Pd3Au4Bi (I4/mmm), neutral Bi-site vacancy, cell size N_atoms = 32 by PBEsol => density of states within about 0.4 eV of the Fermi level 0.535 states/eV per atom
Ti2FeCoSb2 (R3m) by r2SCAN+rVV10 (remark: doubtful) => density of states within about 0.4 eV of the Fermi level 0.435 states/eV per atom, spin polarisation near the Fermi level -66.44 %, largest spin moment on one atom 1.823 μB